* triclinic Np6PuO12 in P-1: r2SCAN+U average Bader volume per Np atom 18.0 Å3, average Bader volume per Pu atom 19.1 Å3, average Bader volume per O atom 13.9 Å3
* orthorhombic SrAg2Ga3 in Cmcm: r2SCAN meta-GGA average Bader volume per Sr atom 20.7 Å3, average Bader volume per Ag atom 21.4 Å3, average Bader volume per Ga atom 20.7 Å3
* monoclinic Cs2Mg3F8 in C2/m: r2SCAN meta-GGA average Bader volume per Cs atom 35.9 Å3, average Bader volume per Mg atom 4.6 Å3, average Bader volume per F atom 16.3 Å3
* hexagonal Ho5In3 in P63/mcm: r2SCAN meta-GGA average Bader volume per Ho atom 22.2 Å3, average Bader volume per In atom 38.8 Å3